Computed values

[r²SCAN+rVV10] AlMe2(OiPr) adsorbed on fluorinated rutile SnO2(110), with 4.7 terminal F and 4.7 bridging F per nm², undissociated, 0.78 molecules/nm² (remark: the gap nearly closes, so it's sensitive to the cell and method; at best metastable, as a reacted form is lower in r2SCAN+rVV10): shortest O(adsorbate)-Sn(surface) bond length = 2.22 Å, shortest Al(adsorbate)-F(surface) bond length = 1.83 Å, largest-magnitude change in Al-O bond length on adsorption (signed) = 0.146 Å, largest-magnitude change in C-O bond length on adsorption (signed) = 0.084 Å, largest-magnitude change in Al-C bond length on adsorption (signed) = 0.027 Å